Simulation summary

[r2SCAN-D4//ωB97X-D3(BJ)] the gas-phase dissociation P(OMe)2 → P(OMe) + OCH3 (remark: not checked against measurements): 0 K bond dissociation energy = 3.38 eV